First-principles data

crystal, symmetry, system, functional, remark, result
vanadium sesquioxide, R-3, "Ti substituting for vanadium (site 2 of 3), 6.25% Ti doping", TM, doubtful, largest spin moment on one atom 1.656 μB
SrMgNiGa(11-20) surface, R3m, 4.2 Å thick, HSE06, doubtful, density of states within about 0.2 eV of the Fermi level 0.684 states/eV per atom
SrMn2Ge2, Fmmm, -, HSE06, -, volume 22 Å³ per atom
ordered Ga0.75Al0.25P0.5Sb0.5(11-20) surface, P3m1, 6.1 Å thick, PBEsol, -, electron affinity 4.7 eV